According to r2SCAN+rVV10, the (110) surface of Ti2TaNi (space group P4/mmm) (8.4 Å film) has a near-Fermi-level density of states (DOS, window half-width ≈ 0.2 eV) of 1.145 states/eV per atom.